Simulation summary

CaPd3P (111) surface [Aea2, No. 41], terminated by P over Pd; DFT-r2SCAN; E_vac − E_F 4.46 eV
HfTaSn [I4/mmm], (101) surface, ending in half a plane of Sn over Ta; DFT-r2SCAN; E_vac − E_F 4.57 eV
ordered ScRh2In0.5Al0.5 (100) surface [P4/mmm, No. 123], terminated by ScRh2In over ScRh2Al; DFT-r2SCAN; E_vac − E_F 4.12 eV
ZnMn2S4 (111) surface [Fd-3m, No. 227], terminated by Zn over 3 S; DFT-r2SCAN; E_vac − E_F 5.75 eV
Ti3Pt4Bi2Sb2 (110) surface [I-42m, No. 121], terminated by Pt over Ti2Bi2; DFT-r2SCAN; E_vac − E_F 4.17 eV
La2NiSb (101) surface [Pnma, No. 62], terminated by Sb over La; r²SCAN+rVV10; E_vac − E_F 3.60 eV
Tb2Rh3Sn5 (001) surface [Cmc21, No. 36], terminated by Sn over Rh (out of RhSn) and Rh; DFT-r2SCAN; E_vac − E_F 4.42 eV
Sc2MgZr [P4/mmm], (001) surface, ending in Sc over Zr; DFT-r2SCAN; E_vac − E_F 2.85 eV
TiTe (10-11) surface [P63/mmc, No. 194], terminated by a half-occupied layer of Ti over Te; DFT-r2SCAN; E_vac − E_F 3.63 eV
Ca10Bi4O3 (001) surface [I4/mmm, No. 139], terminated by Ca2O over CaBi; r²SCAN+rVV10; E_vac − E_F 3.23 eV
MnAl4 [Cm], (010) surface, ending in Al over Al and Al; DFT-r2SCAN; E_vac − E_F 4.07 eV
LaNiSb (0001) surface [P63/mmc, No. 194], terminated by NiSb over La; DFT-r2SCAN; E_vac − E_F 5.13 eV
MgHf3N4 (110) surface [Pm-3m, No. 221], terminated by a half-occupied layer of Hf2N2 over MgHfN2; DFT-r2SCAN; E_vac − E_F 2.07 eV
CoGa3 (100) surface [P42/mnm, No. 136], terminated by CoGa2 over CoGa2; DFT-r2SCAN; E_vac − E_F 4.17 eV
Ho2In (0001) surface [P63/mmc, No. 194], terminated by a half-occupied layer of Ho over HoIn; DFT-r2SCAN; E_vac − E_F 2.87 eV
Ti3B4 [Immm], (101) surface, ending in half a plane of B over Ti and B; DFT-r2SCAN; E_vac − E_F 4.41 eV
LaTiGe3 (0001) surface [P63/mmc, No. 194], terminated by a half-occupied layer of Ti over LaGe3; DFT-r2SCAN; E_vac − E_F 3.14 eV
Y2PdSi3 (100) surface [Fmmm, No. 69], terminated by a half-occupied layer of Y over PdSi3; DFT-r2SCAN; E_vac − E_F 2.64 eV
Mg2V4O9 (10-1) surface [C2/c, No. 15], terminated by 2 O over O; DFT-r2SCAN; E_vac − E_F 3.81 eV
LaNiRuB2 (001) surface [I-4m2, No. 119], terminated by La over B; DFT-r2SCAN; E_vac − E_F 2.77 eV
Ag2BiS3 [P-1], (212) surface, ending in Ag2BiS2 (out of Ag2BiS3) over Ag2BiS3; DFT-r2SCAN; E_vac − E_F 5.15 eV
LaY4In5 (001) surface [P4/mmm, No. 123], terminated by La over In; DFT-r2SCAN; E_vac − E_F 3.20 eV
SrCo2Al9 (10-10) surface [P6/mmm, No. 191], terminated by a half-occupied layer of SrAl over 2 Al; DFT-r2SCAN; E_vac − E_F 3.58 eV
half-Heusler MnNiSb (100) surface [F-43m, No. 216], terminated by Ni over MnSb; DFT-r2SCAN; E_vac − E_F 3.86 eV
LaYNiPd (011) surface [Amm2, No. 38], terminated by a half-occupied layer of Y over Pd; DFT-r2SCAN; E_vac − E_F 3.10 eV
In3S4 (100) surface [Fd-3m, No. 227], terminated by In over 2 S; DFT-r2SCAN; E_vac − E_F 3.72 eV
Ti4AlC3 [P63/mmc], (0001) surface, ending in Ti over C; DFT-r2SCAN; E_vac − E_F 4.72 eV
BaPt2Sb2 (110) surface [C2/m, No. 12], terminated by Sb over BaPtSb; DFT-r2SCAN; E_vac − E_F 3.78 eV
Nb2C (001) surface [Pbcn, No. 60], terminated by Nb over C; DFT-r2SCAN; E_vac − E_F 3.33 eV
CoIrP (111) surface [F-43m, No. 216], terminated by Ir over P; DFT-r2SCAN; E_vac − E_F 5.07 eV
MnTa2Se6 (20-1) surface [C2/m, No. 12], terminated by Se over 2 Se; r²SCAN+rVV10; E_vac − E_F 5.16 eV
BiHgN (011) surface [P-1, No. 2], terminated by BiHg0.5 (out of BiHg) over Hg; r²SCAN+rVV10; E_vac − E_F 4.10 eV